First-principles data

A Cl interstitial in hafnium carbide in Fm-3m, no. 225 (Cl on the C site with the host atom pushed off it, p(HCl) = p(H₂) = 1 bar, assuming no compound formation) was studied in r2SCAN (remark: not checked against measurements), where its log10 of the equilibrium concentration of dissolved Cl in atoms per host atom at 100 °C equals -74.1, its log10 of the equilibrium concentration of dissolved Cl in atoms per host atom at 400 °C equals -42.9 and its log10 of the equilibrium concentration of dissolved Cl in atoms per host atom at 800 °C equals -28.3.
Within r²SCAN+rVV10 on rescaled r²SCAN geometries, a Cl interstitial in vanadium in Im-3m, no. 229 (in equilibrium with Cl₂ at 1 bar, compound phases excluded) (remark: not checked against measurements; run without spin, though r2SCAN would give the crystal moments) is found to have a log10 of the equilibrium concentration of dissolved Cl in atoms per host atom at 100 °C of -13.0, a log10 of the equilibrium concentration of dissolved Cl in atoms per host atom at 400 °C of -9.3 and a log10 of the equilibrium concentration of dissolved Cl in atoms per host atom at 800 °C of -7.5.